Calculated properties

Crystal & Method & Result \\
\hline
1L-arsenene/1L-Bi2Te3 & r2SCAN+rVV10 with HSE06 band edges & ΔE_c (arsenene relative to Bi2Te3) 1.43 eV \\
1L-HfSeS/1L-SnSe2 & r2SCAN+rVV10 with HSE06 band edges & ΔE_c (HfSeS relative to SnSe2) 0.327 eV \\
1L-CdBr2/1L-PdS2 & r2SCAN+rVV10 with HSE06 band edges & ΔE_c (CdBr2 relative to PdS2) 0.435 eV \\
1L-MoTeS/1L-Bi2Te2S & r2SCAN+rVV10 with HSE06 band edges & ΔE_c (MoTeS relative to Bi2Te2S) 0.208 eV \\